Calculated properties

| Compound | Space group | Theory | Remark | Mean distance from Nb to its 14 nearest neighbours [Å] | Mean distance from V to its 14 nearest neighbours [Å] |
|---|---|---|---|---|---|
| monoclinic Al4Au4V3Nb | C2/m, No. 12 | DFT-r2SCAN | not the ground state | 2.929 | 2.907 |
| monoclinic Al4Au4VNb3 | C2/m, No. 12 | DFT-r2SCAN | - | 2.944 | 2.920 |